formula & space group & functional & V/N [A^3/atom] \\
\hline
orthorhombic KCrCl$_3$ & Ibam & r2SCAN+U & 24.6 \\
tetragonal Ta$_2$Mn$_3$Ni & P4/mmm & r2SCAN meta-GGA & 14.7 \\